First-principles data

According to PBEsol ΔSCF on r²SCAN+rVV10 geometries, a surface Zr atom (bonded to H and 6 O; 1.3 Å below the adsorbate-free surface's top heavy atom) beside the adsorbed product of the step O-Zr(C5H5)(NMe2)2* → O-ZrH(C5H5)(NMe2)* + MeN=CH2 (earlier: ZrCp(NMe2)3 binds at O-H and loses NMe2 as HNMe2) on (-111)-oriented monoclinic ZrO2 after surface hydroxylation (4.5 × 10¹⁴ OH/cm² in bridging sites) (coverage 0.75 per nm²) (remark: its lab check passed, but had no case like this; its calibration, in a metal, may not carry over; the product may have lower forms; less sure for a transition metal in a compound) has a core-level Zr 3d5/2 binding energy (from the vacuum level of the adsorbate-free surface, calibrated to one measured line) of 185.80 eV.